First-principles data

Q: What does r2SCAN+rVV10 give for Pt(100) on top of TiAl(110), coincidence cell 3?
A: The work of separation is 6.38 J/m², the shortest distance across is 2.58 Å and the contact potential is 1.59 eV.

Q: What does r2SCAN+rVV10 give for RbCl(100) on top of Ag2GeS3(110)?
A: The work of separation is 0.259 J/m², the shortest distance across is 2.65 Å and the interface dipole is -2.04 eV.

Task: estimate the r2SCAN+rVV10 result for Ti5Si4(001) on top of LiI(100) (remark: this method failed a lab check: work of separation).
Answer: work of separation 0.656 J/m²

Q: What does r2SCAN+rVV10 give for MoSe2(0001) on top of NiPS3(001)?
A: The work of separation is 0.328 J/m², the shortest distance across is 3.71 Å and the interface dipole is 0.126 eV.